First-principles data

crystal & space group & case & method & remark & result \\
\hline
MgNiGe & Pnma & r2SCAN structure, axes b < a < c & r²SCAN + spin-orbit coupling & - & G/A (ballistic) across (001) 0.492 ×10¹⁵ S/m²; G/A (ballistic) across (100) 0.405 ×10¹⁵ S/m²; G/A (ballistic) across (010) 0.652 ×10¹⁵ S/m²; G/A (ballistic) across (110) 0.596 ×10¹⁵ S/m²; G/A (ballistic) across (101) 0.470 ×10¹⁵ S/m²; G/A (ballistic) across (011) 0.634 ×10¹⁵ S/m² \\
LaRh₂P₂ & No. 129 & r2SCAN lattice parameters and atomic positions & HSE06 & - & G/A (ballistic) across (001) 0.231 ×10¹⁵ S/m²; G/A (ballistic) across (100) 0.452 ×10¹⁵ S/m²; G/A (ballistic) across (110) 0.435 ×10¹⁵ S/m²; G/A (ballistic) across (101) 0.425 ×10¹⁵ S/m²; G/A (ballistic) across (111) 0.420 ×10¹⁵ S/m² \\
L21 LuCu₂In & - & r2SCAN lattice parameters and atomic positions & r²SCAN + spin-orbit coupling & - & G/A (ballistic) across (001) 0.525 ×10¹⁵ S/m²; G/A (ballistic) across (110) 0.533 ×10¹⁵ S/m²; G/A (ballistic) across (111) 0.570 ×10¹⁵ S/m² \\
RhGe4 & P3121 & r2SCAN structure & PBEsol & - & G/A (ballistic) across (0001) 0.319 ×10¹⁵ S/m²; G/A (ballistic) across (10-10) 0.213 ×10¹⁵ S/m²; G/A (ballistic) across (11-20) 0.211 ×10¹⁵ S/m²; G/A (ballistic) across (10-11) 0.257 ×10¹⁵ S/m² \\
B2 PdBe & - & - & r2SCAN & not checked against measurements; the lattice has imaginary phonons at 295 K in one or more functionals & G/A (ballistic) across (001) 0.932 ×10¹⁵ S/m²; G/A (ballistic) across (110) 0.925 ×10¹⁵ S/m²; G/A (ballistic) across (111) 0.961 ×10¹⁵ S/m²; ⟨G/A⟩ in the ballistic limit, averaged over all plane normals 0.941 ×10¹⁵ S/m² \\
W₂CoB₂ & No. 71 & crystal structure from r²SCAN, cell edges a, b, c in order of increasing length & LAK & - & G/A (ballistic) across (111) 0.739 ×10¹⁵ S/m² \\
LiPd & P-6m2 & - & TASK & not checked against measurements & G/A (ballistic) across (0001) 0.242 ×10¹⁵ S/m²; G/A (ballistic) across (10-10) 0.691 ×10¹⁵ S/m²; G/A (ballistic) across (11-20) 0.738 ×10¹⁵ S/m²; G/A (ballistic) across (10-11) 0.620 ×10¹⁵ S/m²; ⟨G/A⟩ in the ballistic limit, averaged over all plane normals 0.602 ×10¹⁵ S/m² \\
ZrRuSi & No. 189 & r2SCAN lattice parameters and atomic positions & LAK & - & G/A (ballistic) across (0001) 0.824 ×10¹⁵ S/m²; G/A (ballistic) across (10-10) 0.219 ×10¹⁵ S/m²; G/A (ballistic) across (11-20) 0.217 ×10¹⁵ S/m²; G/A (ballistic) across (10-11) 0.721 ×10¹⁵ S/m² \\
Zr₂CuSi₄ & No. 63 & r2SCAN-relaxed structure, c < a < b & HSE06 & - & G/A (ballistic) across (001) 0.353 ×10¹⁵ S/m²; G/A (ballistic) across (100) 0.402 ×10¹⁵ S/m²; G/A (ballistic) across (010) 0.169 ×10¹⁵ S/m²; G/A (ballistic) across (110) 0.401 ×10¹⁵ S/m²; G/A (ballistic) across (101) 0.335 ×10¹⁵ S/m²; G/A (ballistic) across (011) 0.353 ×10¹⁵ S/m² \\
TaNiAs & No. 62 & r2SCAN-relaxed structure, b < a < c & PBEsol & - & G/A (ballistic) across (111) 0.155 ×10¹⁵ S/m² \\
TiCuGe & No. 62 & r2SCAN-relaxed structure, b < a < c & PBEsol & - & G/A (ballistic) across (111) 0.362 ×10¹⁵ S/m² \\
La₂Ni₂In & No. 55 & r2SCAN-relaxed structure, c < a < b & r²SCAN + spin-orbit coupling & - & G/A (ballistic) across (111) 0.397 ×10¹⁵ S/m² \\
AuCd₃ & No. 185 & r2SCAN lattice parameters and atomic positions & LAK & - & G/A (ballistic) across (0001) 0.412 ×10¹⁵ S/m²; G/A (ballistic) across (10-10) 0.476 ×10¹⁵ S/m²; G/A (ballistic) across (11-20) 0.490 ×10¹⁵ S/m²; G/A (ballistic) across (10-11) 0.474 ×10¹⁵ S/m² \\
ScOs₂ & No. 194 & - & TASK & not checked against measurements & G/A (ballistic) across (0001) 0.952 ×10¹⁵ S/m²; G/A (ballistic) across (10-10) 0.465 ×10¹⁵ S/m²; G/A (ballistic) across (11-20) 0.475 ×10¹⁵ S/m²; G/A (ballistic) across (10-11) 0.662 ×10¹⁵ S/m²; ⟨G/A⟩ in the ballistic limit, averaged over all plane normals 0.690 ×10¹⁵ S/m² \\
La₃Nb₂N₆ & No. 139 & r2SCAN lattice parameters and atomic positions & HSE06 & - & G/A (ballistic) across (001) 0.0209 ×10¹⁵ S/m²; G/A (ballistic) across (100) 0.239 ×10¹⁵ S/m²; G/A (ballistic) across (110) 0.257 ×10¹⁵ S/m²; G/A (ballistic) across (101) 0.235 ×10¹⁵ S/m²; G/A (ballistic) across (111) 0.254 ×10¹⁵ S/m² \\
SrPdTl2 & Cmcm & r2SCAN structure, axes a < c < b & HSE06 & - & G/A (ballistic) across (001) 0.453 ×10¹⁵ S/m²; G/A (ballistic) across (100) 0.524 ×10¹⁵ S/m²; G/A (ballistic) across (010) 0.401 ×10¹⁵ S/m²; G/A (ballistic) across (110) 0.513 ×10¹⁵ S/m²; G/A (ballistic) across (101) 0.508 ×10¹⁵ S/m²; G/A (ballistic) across (011) 0.457 ×10¹⁵ S/m² \\
TiCr₂ & No. 227 & r2SCAN lattice parameters and atomic positions & r2SCAN & - & G/A (ballistic) across (001) 0.557 ×10¹⁵ S/m²; G/A (ballistic) across (110) 0.569 ×10¹⁵ S/m²; G/A (ballistic) across (111) 0.567 ×10¹⁵ S/m² \\
ScAg2 & I4/mmm & r2SCAN structure & LAK & - & G/A (ballistic) across (001) 0.414 ×10¹⁵ S/m²; G/A (ballistic) across (100) 0.434 ×10¹⁵ S/m²; G/A (ballistic) across (110) 0.480 ×10¹⁵ S/m²; G/A (ballistic) across (101) 0.449 ×10¹⁵ S/m²; G/A (ballistic) across (111) 0.471 ×10¹⁵ S/m² \\
Li3Tl & Fm-3m & r2SCAN structure & r2SCAN & - & G/A (ballistic) across (001) 0.725 ×10¹⁵ S/m²; G/A (ballistic) across (110) 0.718 ×10¹⁵ S/m²; G/A (ballistic) across (111) 0.735 ×10¹⁵ S/m² \\
TiIrSi & No. 62 & r2SCAN-relaxed structure, b < a < c & r²SCAN + spin-orbit coupling & - & G/A (ballistic) across (001) 0.409 ×10¹⁵ S/m²; G/A (ballistic) across (100) 0.335 ×10¹⁵ S/m²; G/A (ballistic) across (010) 0.425 ×10¹⁵ S/m²; G/A (ballistic) across (110) 0.387 ×10¹⁵ S/m²; G/A (ballistic) across (101) 0.394 ×10¹⁵ S/m²; G/A (ballistic) across (011) 0.427 ×10¹⁵ S/m² \\
CaPdCd & Pnma & r2SCAN structure, axes b < a < c & PBEsol & - & G/A (ballistic) across (111) 0.501 ×10¹⁵ S/m² \\
PbNbS₂ & No. 194 & r2SCAN lattice parameters and atomic positions & LAK & - & G/A (ballistic) across (0001) 0.134 ×10¹⁵ S/m²; G/A (ballistic) across (10-10) 0.361 ×10¹⁵ S/m²; G/A (ballistic) across (11-20) 0.342 ×10¹⁵ S/m²; G/A (ballistic) across (10-11) 0.364 ×10¹⁵ S/m² \\
YMg₄Cu & No. 65 & r2SCAN-relaxed structure, c < a < b & PBEsol & - & G/A (ballistic) across (001) 0.459 ×10¹⁵ S/m²; G/A (ballistic) across (100) 0.305 ×10¹⁵ S/m²; G/A (ballistic) across (010) 0.292 ×10¹⁵ S/m²; G/A (ballistic) across (110) 0.308 ×10¹⁵ S/m²; G/A (ballistic) across (101) 0.464 ×10¹⁵ S/m²; G/A (ballistic) across (011) 0.461 ×10¹⁵ S/m² \\
D022 tantalum trialuminide & - & Al3Ti-type structure & TASK & not checked against measurements & G/A (ballistic) across (001) 0.120 ×10¹⁵ S/m²; G/A (ballistic) across (100) 0.111 ×10¹⁵ S/m²; G/A (ballistic) across (110) 0.108 ×10¹⁵ S/m²; G/A (ballistic) across (101) 0.117 ×10¹⁵ S/m²; G/A (ballistic) across (111) 0.113 ×10¹⁵ S/m²; ⟨G/A⟩ in the ballistic limit, averaged over all plane normals 0.118 ×10¹⁵ S/m² \\
LuRu₂Si₂ & No. 139 & r2SCAN lattice parameters and atomic positions & HSE06 & - & G/A (ballistic) across (001) 0.652 ×10¹⁵ S/m²; G/A (ballistic) across (100) 0.504 ×10¹⁵ S/m²; G/A (ballistic) across (110) 0.472 ×10¹⁵ S/m²; G/A (ballistic) across (101) 0.535 ×10¹⁵ S/m²; G/A (ballistic) across (111) 0.481 ×10¹⁵ S/m² \\
ZrMoGe & No. 62 & r2SCAN-relaxed structure, b < a < c & PBEsol & - & G/A (ballistic) across (001) 0.369 ×10¹⁵ S/m²; G/A (ballistic) across (100) 0.405 ×10¹⁵ S/m²; G/A (ballistic) across (010) 0.315 ×10¹⁵ S/m²; G/A (ballistic) across (110) 0.330 ×10¹⁵ S/m²; G/A (ballistic) across (101) 0.385 ×10¹⁵ S/m²; G/A (ballistic) across (011) 0.316 ×10¹⁵ S/m² \\
Pd₅HgP & No. 123 & r2SCAN lattice parameters and atomic positions & r2SCAN & - & G/A (ballistic) across (001) 0.559 ×10¹⁵ S/m²; G/A (ballistic) across (100) 0.500 ×10¹⁵ S/m²; G/A (ballistic) across (110) 0.540 ×10¹⁵ S/m²; G/A (ballistic) across (101) 0.532 ×10¹⁵ S/m²; G/A (ballistic) across (111) 0.541 ×10¹⁵ S/m² \\
B19 MoRh & - & r2SCAN-relaxed structure, b < a < c & r2SCAN & the lattice has imaginary phonons at 295 K in one or more functionals & G/A (ballistic) across (001) 0.963 ×10¹⁵ S/m²; G/A (ballistic) across (100) 1.08 ×10¹⁵ S/m²; G/A (ballistic) across (010) 1.28 ×10¹⁵ S/m²; G/A (ballistic) across (110) 1.30 ×10¹⁵ S/m²; G/A (ballistic) across (101) 1.10 ×10¹⁵ S/m²; G/A (ballistic) across (011) 1.24 ×10¹⁵ S/m² \\
Cu₂ScAl & No. 225 & - & RPBE & not checked against measurements & G/A (ballistic) across (001) 0.569 ×10¹⁵ S/m²; G/A (ballistic) across (110) 0.590 ×10¹⁵ S/m²; G/A (ballistic) across (111) 0.631 ×10¹⁵ S/m²; ⟨G/A⟩ in the ballistic limit, averaged over all plane normals 0.600 ×10¹⁵ S/m² \\
Ca2Pd2Cd & Immm & r2SCAN structure, axes a < b < c & HSE06 & - & G/A (ballistic) across (111) 0.582 ×10¹⁵ S/m² \\
C49 hafnium digermanide & - & r2SCAN-relaxed structure, c < a < b & LAK & - & G/A (ballistic) across (001) 0.429 ×10¹⁵ S/m²; G/A (ballistic) across (100) 0.388 ×10¹⁵ S/m²; G/A (ballistic) across (010) 0.209 ×10¹⁵ S/m²; G/A (ballistic) across (110) 0.382 ×10¹⁵ S/m²; G/A (ballistic) across (101) 0.393 ×10¹⁵ S/m²; G/A (ballistic) across (011) 0.421 ×10¹⁵ S/m² \\
PtCu₃ & No. 221 & r2SCAN lattice parameters and atomic positions & LAK & - & G/A (ballistic) across (001) 0.804 ×10¹⁵ S/m²; G/A (ballistic) across (110) 0.875 ×10¹⁵ S/m²; G/A (ballistic) across (111) 0.882 ×10¹⁵ S/m² \\